Computed values

At the r²SCAN+U level, Ag2FeInO4 (space group P-3m1) shows an Ag 4d electron count per atom (filled states) of 9.7, a band center ε_4d − E_VBM of occupied Ag states of -3.03 eV, a Fe 3d electron count per atom (filled states) of 5.6, a band center ε_3d − E_VBM of occupied Fe states of -6.40 eV, an In 5s electron count per atom (filled states) of 0.5 and a band center ε_5s − E_VBM of occupied In states of -5.73 eV.